a-In–Ga–Zn–O with cation ratio In:Ga:Zn = 1:1:2, O atom (bonded to 4 Zn; 3.82 Å from the defect) at an O vacancy (charge 0; the missing O was bonded to 2 Ga and 1 Zn; nearest metals Zn at 1.5 Å, Ga at 1.8 Å, Ga at 2.1 Å, Zn at 3.1 Å and Zn at 3.3 Å) by HSE06 on r2SCAN geometries (remark: such values missed their lab check; a learned potential made the glass; includes a lasting rearrangement of the glass) -> oxygen-17 quadrupolar coupling C_Q -2.74 MHz
a-In–Ga–Zn–O with cation ratio In:Ga:Zn = 2:1:3, O atom (bonded to 1 In, 1 Ga and 2 Zn at 1.91 to 2.17 Å), defect-free quenched configuration #3 by r2SCAN (remark: such values missed their lab check; a learned potential made the glass; the sign means little, as η is near 1) -> oxygen-17 quadrupolar coupling C_Q -2.53 MHz, quadrupole asymmetry parameter η 0.95
amorphous In-Ga oxide (In:Ga = 1:5), O atom (bonded to 3 Ga at 1.85 to 1.94 Å), defect-free, quenched sample 3 by r2SCAN (remark: such values missed their lab check; a learned potential made the glass) -> oxygen-17 quadrupolar coupling C_Q 6.15 MHz, quadrupole asymmetry parameter η 0.42
amorphous In-Zn oxide (In:Zn = 1:2), O atom (bonded to 1 In and 3 Zn; 2.74 Å from the defect) at interstitial H (charge -1; as H on metal; nearest metals Zn at 1.6 Å, In at 1.8 Å, Zn at 2.4 Å, Zn at 2.9 Å and Zn at 3.1 Å) by LAK on r2SCAN geometries (remark: such values missed their lab check; a learned potential made the glass; usually not the lowest form at this charge) -> oxygen-17 quadrupolar coupling C_Q -1.00 MHz
amorphous Ga2O3, O atom (bonded to 3 Ga at 1.86 to 2.13 Å), defect-free, quenched sample 7 by r2SCAN (remark: such values missed their lab check; a learned potential made the glass) -> oxygen-17 quadrupolar coupling C_Q 4.99 MHz, quadrupole asymmetry parameter η 0.55
a-In–Ga–Zn–O with cation ratio In:Ga:Zn = 1:4:1, O atom (bonded to 2 Ga and 1 Zn; to 2 Ga and 2 Zn without the defect; 2.22 Å from the defect) at an O vacancy (charge +2; the missing O was bonded to 2 Ga and 1 Zn; nearest metals Ga at 2.2 Å, Zn at 2.5 Å, Ga at 2.9 Å, Ga at 3.0 Å and Ga at 3.2 Å) by LAK on r2SCAN geometries (remark: such values missed their lab check; a learned potential made the glass; includes a lasting rearrangement of the glass) -> oxygen-17 quadrupolar coupling C_Q 5.67 MHz
amorphous In-Ga-Zn oxide (In:Ga:Zn = 1:2:1), O atom (bonded to 3 In and 1 Ga at 1.86 to 2.32 Å), defect-free, quenched sample 5 by HSE06 on r2SCAN geometries (remark: such values missed their lab check; a learned potential made the glass; the sign means little, as η is near 1) -> oxygen-17 quadrupolar coupling C_Q -2.51 MHz
amorphous Ga-Zn-O with Ga:Zn = 1:2, O atom (bonded to 1 Ga and 2 Zn; 2.09 Å from the defect) at interstitial H (charge -1; as a hydroxyl; nearest metals Ga at 2.3 Å, Zn at 2.4 Å, Zn at 2.6 Å, Zn at 2.7 Å and Zn at 3.0 Å) by HSE06 on r2SCAN geometries (remark: such values missed their lab check; a learned potential made the glass; metals trap two of the electrons, and in HSE06 such forms are almost never as stable as charge +1; includes a lasting rearrangement of the glass) -> oxygen-17 quadrupolar coupling C_Q -4.53 MHz